Calculated properties

optB88-vdW//rev-vdW-DF2 gives the reaction NiCl2* → NiCl* + Cl* on Ni-terminated δ-Ni2Si(100) (axes b < a < c) precovered with 5.7 Cl per nm² (slab cell with a surface area of 1.05 nm²) (remark: the same calculation in rev-vdW-DF2 missed its lab check on clean surfaces' barriers; an adsorbed state may be short-lived; the saddle has no imaginary mode on a rigid slab) an Ea,rev (from separately adsorbed products) of 0.79 eV.

harmonic transition-state theory on RPBE//rev-vdW-DF2 gives the reaction RhF6* → RhF5* + F* on Si-terminated MnP-type RhSi(011) (axes b < a < c) precovered with 7.6 CH3 per nm² (slab cell with a surface area of 1.58 nm²) (remark: the layer rearranges into a higher form than its reference, and a lower one may exist; the search may have missed a lower arrangement of the layer; may be too fast, as any rise to the separated fragments isn't counted) a 200 °C forward rate constant, log10(k/s⁻¹) of 8.5, a 300 °C forward rate constant, log10(k/s⁻¹) of 9.2 and a 400 °C forward rate constant, log10(k/s⁻¹) of 9.7.

r2SCAN on HSE06 geometries gives the complex formed by substitutional Sc on the Al site and substitutional Li on the Al site in 2H-aluminum nitride (charge 0, spin 1, about Cs symmetry, nucleus: Al with 4 N at 1.87 to 1.91 Å, 1.91 Å from the atom with the most spin, mean of 2 alike) a ²⁷Al quadrupolar coupling constant of 5.33 MHz and an integrated spin magnetization in the atom's Voronoi volume of 0.000 electrons.

PBEsol on r2SCAN geometries gives interstitial Pt in Mo2C in Pbcn (remark: not checked against measurements; a lower, disordered structure isn't counted) a heat of solution of Pt from bulk platinum of 5.57 eV.

RPBE-D3//r2SCAN+rVV10 predicts that SiHCl3 adsorbed on Si0.5Ge0.5(100) with OH on the Si and H on the Ge of each dimer, on alternate sides of the row (coverage 0.82 per nm², reacted: split into SiOHCl3 (with OH from the surface, unbound) and H (on Si), 1 Si-H bond opened) (remark: not checked against measurements; one random arrangement of the alloy; other products may be lower) has an E_ads for reactive adsorption from the gas phase (negative if exothermic) of -0.85 eV.

rev-vdW-DF2 predicts that CH3OH adsorbed on Ru(10-15) with an O precoverage of 8.9 nm⁻² (slab cell with a surface area of 1.35 nm²) (remark: the search may have missed a lower arrangement of the layer) has a d_min(O–Ru), adsorbate O to surface Ru of 2.19 Å, a largest C-H bond length inside the adsorbate of 1.10 Å, a C-O bond length of the adsorbed species of 1.45 Å and an O-H bond length of the adsorbed species of 0.99 Å.

rev-vdW-DF2 gives the surface reaction HCOOH* → CHOH* + O* over Ir(211) in the presence of 1.6 adsorbed acac groups per nm² (1.82 nm² cell, acac: acetylacetonate) (remark: the layer has a lower arrangement that the search missed; counts from the reactant's rearranged layer; the top may be too high, as its layer is in a higher form than the reactant's; the search may have missed a lower arrangement of the layer) a stretched O-C bond length in the TS geometry (bond breaking) of 1.97 Å, an abs(ν_imag) at the TS, rigid slab of 355 cm⁻¹, a q_Bader(ads) at the TS of -0.63 e and a ΔE_ZPE‡ for the forward reaction of -0.05 eV.

r2SCAN on r2SCAN+rVV10 geometries gives a surface N atom (bonded to 2 H, and to O of the adsorbate; donating an H bond to N; 0.3 Å above the adsorbate-free surface's top heavy atom) beside reacted O2 (split into O (on Si) and H2NO (with NH2 from the slab, with no bond to the surface)) on β-Si3N4(10-10) with 4.5 NH2 and 4.5 NH per nm² (coverage 0.76 per nm²) (remark: other products may be lower; less sure, as electrons probably drifted into a level that the hole pulls down) a QTAIM charge of N in the presence of the core hole, including the hole's charge of -0.67 e.

rev-vdW-DF2 predicts that Rh(acac)3 adsorbed on Rh(211) precovered with 5.6 NH per nm² (1.78 nm² cell, acac: acetylacetonate) (remark: this method missed its lab check on clean surfaces) has a binding energy to the surface (negative if bound) of -1.36 eV.

HSE06 on r2SCAN geometries predicts that an O atom (bonded to 1 Ga and 2 Zn; 3.15 Å from the defect) at an O vacancy with one H 3.9 Å away (charge -1; as H on metal; the missing O was bonded to 1 Ga and 3 Zn; the metals nearest to the vacant site are Zn at 1.5 Å, Zn at 1.6 Å, Zn at 1.8 Å, Zn at 2.0 Å and Zn at 3.3 Å) in amorphous gallium zinc oxide with an atomic Ga:Zn ratio of 1:2 (remark: such values missed their lab check; a learned potential made the glass; metals trap two of the electrons, and in HSE06 such forms are almost never as stable as charge +1; the sign means little, as η is near 1) has a nuclear quadrupole coupling constant C_Q of ¹⁷O of -4.43 MHz.

PBEsol ΔSCF on r2SCAN+rVV10 geometries predicts that a C atom (bonded to O and 2 C; one of 2 alike) of intact adsorbed acetylacetone (enol) on amorphous Al2O3 with 7.2 OH per nm² (coverage 0.90 per nm²) (remark: not checked against measurements; one small patch, and a learned potential made the glass; the surface is metastable, as it has a lower form; less sure, as electrons probably drifted into a level that the hole pulls down) has a core-level C 1s binding-energy shift relative to C bonded to O and 2 C in gaseous Hacac, C-O 1.25 Å, C-C 1.43 to 1.50 Å of 0.07 eV.

HSE06 predicts that F on O's site in amorphous In-Zn oxide (In:Zn = 1:2) (at an O site originally bonded to Zn at 1.95 Å, In at 2.15 Å, In at 2.23 Å, Zn at 2.46 Å, In at 2.48 Å) (remark: a learned potential made the glass; not checked against measurements; one site in one model) has an O vacancy filling energy relative to ½F2 (q = 0 empty, q = +1 filled, EF at the CBM, negative if exothermic) of -5.43 eV and an O vacancy filling energy relative to ½F2 (q = +2 empty, q = +1 filled, EF at the CBM, negative if exothermic) of -3.71 eV.